Computed values

monoclinic ZrO2 (space group P21/c, no. 14), Ta dopant on a Zr site paired with H in an interstitial position, charge -1, spin 1/2, about C1 symmetry, nucleus: Zr with 7 O at 2.07 to 2.26 Å, 3.53 Å from the atom with the most spin | PBEsol on HSE06 geometries (remark: not checked against measurements) | CQ(⁹¹Zr): -19.8 MHz
interstitial F at the (10-12) twin boundary in WC-type TaN, one solute atom per 0.69 nm² | RPBE (remark: not checked against measurements) | Rice-Wang ΔW_sep per solute, no solute migration to a better surface site after cleavage (< 0 embrittling): -2.33 eV
amorphous indium gallium oxide with an atomic In:Ga ratio of 1:5, O atom (neighbours Ga at 1.90 Å (which has 4 O), Ga at 1.91 Å (4 O), In at 2.12 Å (5 O); 2.14 Å from the defect) at an O vacancy holding one H (charge +1; as H on metal; the missing O was bonded to 1 In and 2 Ga; nearest metals Ga at 1.7 Å, Ga at 1.8 Å, In at 2.6 Å, Ga at 3.3 Å and In at 3.7 Å) | LAK on r²SCAN geometries (remark: such values missed their lab check; a learned potential made the glass) | nuclear quadrupole coupling constant C_Q of ¹⁷O: 6.46 MHz | η (EFG): 0.28
c-C5H5(a) → c-[CCHCHCHCH](a) + H(a) on Ir(100) | rev-vdW-DF2 (remark: this method missed its lab check) | energy barrier for the surface reaction from the adsorbed initial state: 1.29 eV
hexagonal BN, B antisite on the N site paired with a Si dopant on a B site, at the measured lattice, charge 0, spin 1/2, about Cs symmetry, nucleus: N with 3 B at 1.43 to 1.46 Å, 2.54 Å from the atom with the most spin, mean of 2 alike | r²SCAN on HSE06 geometries (remark: in a test radical the isotropic part was over 25% off the all-electron value) | isotropic hyperfine parameter A_iso of ¹⁴N: 2.97 MHz | nitrogen-14 anisotropic hyperfine parameter (A∥ − a)/2: 1.52 MHz
short-circuited RuAl(110)/Hf0.5Zr0.5O2(001)/RuAl(110) capacitor with a ferroelectric Pca2_1 film, 8 cation planes thick, ordered alloy, CsCl-type RuAl strained to fit the film, abrupt single-domain model, polarization counted from cubic fluorite, with 1/2 O removed for each outermost cation at its top interface, polarized away from the top interface | r²SCAN+rVV10 (remark: not checked against measurements) | Pz(mid-film structure) − Pz(cubic fluorite) at zero field: 57.8 μC/cm² | dielectric displacement at the film centre: 58.7 μC/cm² | out-of-plane strain εzz in the middle of the film (vs. bulk at the same in-plane lattice constants): -0.2 % | mean out-of-plane polar cation–anion displacement δz in the bulk crystal: 0.29 angstrom
bare β-Si3N4(10-10), F atom (bonded to Si of the surface; one of 2 alike) of reacted WF6 (split into F4W (on N) and 2 × F (on Si)), coverage 0.76 per nm² | r²SCAN ΔSCF on r²SCAN+rVV10 geometries (remark: not checked against measurements; other products may be lower) | F 1s BE shift (reference: F attached to W in WF6 vapor): -1.32 eV | F 1s CLS in the initial-state approximation, relative to F bonded to W in isolated WF6 molecules: -0.94 eV | F 1s core-level shift minus its initial-state part, relative to F bonded to W in gas-phase WF6: -0.38 eV
bare (111)-oriented aluminum surface, ordered monolayer of the amine C4H11N (R-NH2 → RNH2*, R = butyl), 3.63 molecules/nm², 1 per cell | optB88-vdW on rev-vdW-DF2 geometries (remark: not checked against measurements; a thicker slab binds a little more weakly) | SAM formation energy per molecule vs the unfunctionalized surface and gas-phase precursor (negative if exothermic): -1.11 eV
GaN (000-1) face covered with adsorbed hydrogen, neutral Ge atom on Ga's site, three-quarters of the surface atoms H-terminated, A = 1.05 nm² per cell | r²SCAN+rVV10 (remark: this method missed its lab check; its electronic state is in doubt; the polar slab has an unscreened field) | 6th-to-2nd-layer segregation energy, negative when segregation is favoured: -0.04 eV
diamond-cubic Ge, S at a substitutional site paired with H in an interstitial position, at the measured lattice, charge +1, C3v symmetry, local vibrational mode: the 3rd highest of 3, 2-fold degenerate | r2SCAN (remark: the cell may be too small) | isotopic shift of the harmonic frequency on replacing the defect's ³²S with ³⁴S: -4.4 1/cm
O-modified Ru(0001) (1.3 O nm⁻² added to the bare surface), recoil ejection of Ru from the surface, Ru kicked along the outward surface normal, bonded to the surface by 9 Ru-Ru and 1 Ru-O bonds, 1.09 Å beneath the topmost atom, 0.76 nm² supercell, T = 0 K | r2SCAN (remark: this method missed its lab check on differences between elements' cohesive energies) | energy to remove a neutral Ru atom to infinity without relaxation: 8.38 eV
regular O atom (as a self-trapping site) near the interface of amorphous HfO2 on amorphous SiO2, interface 2, depth 4.6 Å into a-HfO2, 2 hafnium neighbors | HISS (remark: one site in one model; a metastable level in HSE06; the defect moves or rebonds away from this site; not converged with the cell's size; the same calculation in HSE06 missed its lab check) | +3/+2 CTL referenced to the VBM of amorphous HfO2: 1.36 eV | +2/+1 CTL referenced to the VBM of amorphous HfO2: 1.68 eV
Y,W co-doped antipolar orthorhombic Pbca Hf0.5Zr0.5O2 with 12.5% Y and 6.25% W on the cation sites, fully relaxed, single Hf13Zr13Y4W2O64 SQS | HSE06 on r²SCAN+rVV10 geometries (remark: not checked against measurements) | energy referenced to the polar Pca21 structure: 1.2 meV per formula unit
the aqueous cleavage of the In-O bond of In(OH)F(H2O)-OIn(OH)2(H2O) (a cluster model of In2O3) by acid hydrolysis with H3O⁺, 3 further explicit waters, etchant at 1 mol/L, hydrolysis | LC-ωPBE-D3(BJ)/SMD//B3LYP-D4 (remark: this method missed its lab check; includes the metal's uptake of water; the metal may hold too few waters; forms with a further bridge, which can be much lower, were left out) | ΔGRC relative to isolated reactants (T = 25 °C): -86.2 kJ mol⁻¹ | free energy barrier to In–O bond breaking measured from the isolated reactants at 25 °C: -47.5 kJ mol⁻¹ | free energy of the product complex with respect to the isolated reactants at 25 °C: -66.9 kJ mol⁻¹
free-standing slab model of the anatase (I41/amd) TiO2 (101) surface containing 6 cation layers, 2 Ga_Ti and 1 V_O in a bare 2×1 cell of 39 Å², dopants in the first subsurface cation layer | one-shot HSE06 on r²SCAN+rVV10 orbitals and geometries (remark: not checked against measurements; one-shot gaps come out too wide in this compound; the k-mesh can miss a band edge) | electron affinity χ on the dopant side: 4.10 eV | electron affinity (E_vac − EC), far face: 4.19 eV | calculated bandgap (counting any surface states): 4.23 eV
Si-Si bond cleavage in Si(OH)3-SiH2PH2 by OH⁻ in aqueous solution (P-doped Si cluster model), explicit solvation by 3 further H2O, 1 mol dm⁻³ etchant, by an associative mechanism | ωB97M-V/C-PCM//B3LYP-D4 (remark: this method missed its lab check) | ΔGRC relative to isolated reactants (T = 25 °C): -23.2 kJ mol⁻¹ | G_rel of the Si–O bond-forming, H-transfer transition state TS1 (25 °C, zero at separated reactants): 27.5 kJ mol⁻¹ | G_rel of the 1st intermediate (adduct, T = 25 °C, referenced to separated reactants): 9.8 kJ mol⁻¹ | G_rel of intermediate 2 after bond scission and attachment of a new group to the center (25 °C, reference: separated reactants): -39.9 kJ mol⁻¹ | ΔG(TS3, H transfer) vs. separated reactants at 25 °C: -25.2 kJ mol⁻¹ | free energy of the product complex with respect to the isolated reactants at 25 °C: -119.8 kJ mol⁻¹